{"compound": "ScTaFe2", "space_group": "Fm-3m", "system": "(110) surface", "method": "DFT-r2SCAN", "surface energy σ [J m⁻²]": 2.1}
{"compound": "monoclinic ScHf5N4", "space_group": "C2/m", "system": "(100) facet", "method": "DFT-r2SCAN", "surface energy σ [J m⁻²]": 1.7}
{"compound": "rhombohedral ScAl3O6", "space_group": "R3", "system": "(01-12) facet", "method": "DFT-r2SCAN", "surface energy σ [J m⁻²]": 1.7}
{"compound": "cubic V3Co4Be7Si", "space_group": "Fm-3m", "system": "(211) facet", "method": "DFT-r2SCAN", "surface energy σ [J m⁻²]": 2.9}
{"compound": "CoGe4As2", "space_group": "P-3m1", "system": "(0001) surface, no spin", "method": "DFT-r2SCAN", "surface energy σ [J m⁻²]": 0.1}
{"compound": "ScNb3C4", "space_group": "Cmmm", "system": "(201) surface", "method": "DFT-r2SCAN", "surface energy σ [J m⁻²]": 1.5}
{"compound": "orthorhombic SnP2N4", "space_group": "Pna21", "system": "(011) facet", "method": "r2SCAN+rVV10", "surface energy σ [J m⁻²]": 1.4}
{"compound": "cubic Ag7CrO12", "space_group": "F-43m", "system": "(110) facet, no spin", "method": "DFT-r2SCAN", "surface energy σ [J m⁻²]": 0.6}
{"compound": "orthorhombic Ba4Zn5As4O3", "space_group": "C2221", "system": "(010) facet", "method": "r2SCAN+rVV10", "remark": "may be polar", "surface energy σ [J m⁻²]": 0.9}
{"compound": "orthorhombic Bi2ZrO5", "space_group": "Pnma", "system": "(210) facet", "method": "DFT-r2SCAN", "surface energy σ [J m⁻²]": 0.7}
{"compound": "hexagonal Ag3Zn", "space_group": "P63/mmc", "system": "(30-31) facet", "method": "DFT-r2SCAN", "surface energy σ [J m⁻²]": 1.0}
{"compound": "orthorhombic Mg2Ni3Pt", "space_group": "Cmcm", "system": "(101) facet", "method": "DFT-r2SCAN", "surface energy σ [J m⁻²]": 1.7}